- Ca$_{7}$Ba$_{2}$ [P$\bar{6}$2m]: r2SCAN EFG tensor eigenvalue V$_{zz}$ for Ba 7.04 ×10²¹ V/m², electric field gradient asymmetry η at the barium nucleus 0.00, Ba quadrupolar coupling constant C$_{Q}$ (absolute value) 40.2 MHz, highest Ba NQR frequency 20.1 MHz
- CsSbS$_{6}$ [P2$_{1}$/c]: r2SCAN+rVV10 EFG tensor eigenvalue V$_{zz}$ for Cs -3.08 ×10²¹ V/m², electric field gradient asymmetry η at the cesium nucleus 0.46, Cs quadrupolar coupling constant C$_{Q}$ (absolute value) 0.255 MHz, highest Cs NQR frequency 0.054 MHz, EFG tensor eigenvalue V$_{zz}$ for Sb -27.2 ×10²¹ V/m², electric field gradient asymmetry η at the antimony nucleus 0.09
- Fe$_{7}$CoCaSr$_{7}$O$_{24}$ [R3m]: r2SCAN+U EFG tensor eigenvalue V$_{zz}$ for Ca -0.09 ×10²¹ V/m², electric field gradient asymmetry η at the calcium nucleus 0.00, Ca quadrupolar coupling constant C$_{Q}$ (absolute value) 0.085 MHz, highest Ca NQR frequency 0.018 MHz, EFG tensor eigenvalue V$_{zz}$ for Co 11.0 ×10²¹ V/m², electric field gradient asymmetry η at the cobalt nucleus 0.00
- RbCa2IO6 [Pnnm]: r2SCAN EFG tensor eigenvalue V$_{zz}$ for Rb -12.1 ×10²¹ V/m², electric field gradient asymmetry η at the rubidium nucleus 0.32, Rb quadrupolar coupling constant C$_{Q}$ (absolute value) 39.1 MHz, highest Rb NQR frequency 19.9 MHz, EFG tensor eigenvalue V$_{zz}$ for Ca -2.41 ×10²¹ V/m², electric field gradient asymmetry η at the calcium nucleus 0.23
- PtRuLa$_{4}$ [C2/c]: r2SCAN EFG tensor eigenvalue V$_{zz}$ for Ru 3.70 ×10²¹ V/m², electric field gradient asymmetry η at the ruthenium nucleus 0.02, Ru quadrupolar coupling constant C$_{Q}$ (absolute value) 41.1 MHz, highest Ru NQR frequency 12.3 MHz
- ZnPd$_{4}$Sc$_{2}$La [R$\bar{3}$m]: r2SCAN EFG tensor eigenvalue V$_{zz}$ for La -2.63 ×10²¹ V/m², electric field gradient asymmetry η at the lanthanum nucleus 0.00, La quadrupolar coupling constant C$_{Q}$ (absolute value) 13.1 MHz, highest La NQR frequency 2.80 MHz, EFG tensor eigenvalue V$_{zz}$ for Sc 3.57 ×10²¹ V/m², electric field gradient asymmetry η at the scandium nucleus 0.00
- InCuPt$_{6}$ [P4/mmm]: r2SCAN EFG tensor eigenvalue V$_{zz}$ for Cu -0.08 ×10²¹ V/m², electric field gradient asymmetry η at the copper nucleus 0.00, Cu quadrupolar coupling constant C$_{Q}$ (absolute value) 0.449 MHz, highest Cu NQR frequency 0.225 MHz, EFG tensor eigenvalue V$_{zz}$ for In 0.37 ×10²¹ V/m², electric field gradient asymmetry η at the indium nucleus 0.00
- IrSb2 [Pnnm]: r2SCAN EFG tensor eigenvalue V$_{zz}$ for Sb -18.1 ×10²¹ V/m², electric field gradient asymmetry η at the antimony nucleus 0.33, Sb quadrupolar coupling constant C$_{Q}$ (absolute value) 238 MHz, highest Sb NQR frequency 69.9 MHz